Simulation summary

1. hydroxylated monoclinic HfO2(001), with 7.6 bridging OH per nm², Cl atom (in Cl4Ta; bonded to Ta; accepting an H bond from O) of the adsorbed product of the step O-H* + TaCl5 → O-TaCl4* + HCl, coverage 0.95 per nm²: r²SCAN on r²SCAN+rVV10 geometries (remark: the product may have lower forms) Q_Bader of Cl (ground state) -0.62 e, Bader charge on Cl in the core-hole state, including the charge of the hole 0.06 e, core-hole-induced increase in the adsorbate's Bader electron count (overestimates CT) 0.23
2. Mo(110)-(2×1)-O (θ = 1/2, 3-fold hollow sites), Cl atom (in Cl4Ta; bonded to Ta; one of 2 alike) of reacted TaCl5 (split into Cl4Ta (on Mo and O) and Cl (on Mo)), areal coverage of 0.89 per square nanometer: r²SCAN on r²SCAN+rVV10 geometries (remark: other products may be lower) Q_Bader of Cl (ground state) -0.54 e, Bader charge on Cl in the core-hole state, including the charge of the hole 0.04 e, core-hole-induced increase in the adsorbate's Bader electron count (overestimates CT) 0.79, peak-to-peak variation of the initial-state chlorine 2p3/2 shift among like atoms 0.06 eV
3. chlorine-passivated Si(100)-2×1 surface with a single Cl on every dimer atom, Cl atom (in Cl2MoO2; bonded to Mo; one of 2 alike) of reacted MoO2Cl2 (turned into Cl3MoO2 (with Cl from the slab, on Si)), areal coverage of 0.85 per square nanometer: r²SCAN on r²SCAN+rVV10 geometries (remark: other products may be lower; less sure, as electrons probably drifted into a level that the hole pulls down) Bader charge on Cl in the core-hole state, including the charge of the hole 0.10 e, core-hole-induced increase in the adsorbate's Bader electron count (overestimates CT) 0.48
4. amorphous SiO2 with 4.1 OH groups/nm², Cl atom (in Cl2Ta; bonded to Ta; accepting an H bond from O) of the adsorbed product of the step O-H* + (O)2TaCl3* → (O)3TaCl2* + HCl (earlier: TaCl5 binds at O-H and loses Cl as HCl, then the grafted group loses Cl as HCl to another O-H), areal coverage of 0.69 per square nanometer: r²SCAN on r²SCAN+rVV10 geometries (remark: one small patch, and a learned potential made the glass; the surface is metastable, as it has a lower form; the product may have lower forms) Q_Bader of Cl (ground state) -0.61 e, Bader charge on Cl in the core-hole state, including the charge of the hole 0.08 e, core-hole-induced increase in the adsorbate's Bader electron count (overestimates CT) 0.28
5. bare Ir(111) surface, Cl atom (bonded to 3 Ir of the surface) of reacted ClF3 (split into Cl (on Ir) and 3 × F (on Ir)), areal coverage of 0.98 per square nanometer: r²SCAN on r²SCAN+rVV10 geometries (remark: other products may be lower) Q_Bader of Cl (ground state) -0.25 e, Bader charge on Cl in the core-hole state, including the charge of the hole 0.07 e, core-hole-induced increase in the adsorbate's Bader electron count (overestimates CT) 0.73
6. bare CoSi2(111), ending in a Si-Co-Si trilayer, Cl atom (in Cl5Si2; bonded to Si; one of 5 alike) of reacted Si2Cl6 (split into Cl5Si2 (on Co) and Cl (on Co and Si)), coverage 0.91 per nm²: r²SCAN on r²SCAN+rVV10 geometries (remark: other products may be lower) Q_Bader of Cl (ground state) -0.72 e, peak-to-peak variation of the initial-state chlorine 2p3/2 shift among like atoms 0.29 eV
7. bare Cu(111) surface, Cl atom (in Cl3Si; bonded to Si; one of 2 alike) of reacted SiCl4 (split into Cl3Si (on Cu) and Cl (on Cu)), areal coverage of 1.14 per square nanometer: r²SCAN on r²SCAN+rVV10 geometries (remark: other products may be lower) Q_Bader of Cl (ground state) -0.74 e, Bader charge on Cl in the core-hole state, including the charge of the hole -0.05 e, core-hole-induced increase in the adsorbate's Bader electron count (overestimates CT) 0.63, peak-to-peak variation of the initial-state chlorine 2p3/2 shift among like atoms 0.13 eV
8. clean (010) face of orthorhombic NiSi (Pnma, shortest axis b), Cl atom (in Cl3MoO; bonded to Mo, and to Ni of the surface; one of 2 alike) of reacted MoOCl4 (split into Cl3MoO (on Ni and Si) and Cl (on Si)), areal coverage of 0.89 per square nanometer: r²SCAN on r²SCAN+rVV10 geometries (remark: the thin slab distorts; the surface is metastable, as it has a lower form; other products may be lower) Q_Bader of Cl (ground state) -0.55 e, Bader charge on Cl in the core-hole state, including the charge of the hole -0.02 e, core-hole-induced increase in the adsorbate's Bader electron count (overestimates CT) 0.67, peak-to-peak variation of the initial-state chlorine 2p3/2 shift among like atoms 0.05 eV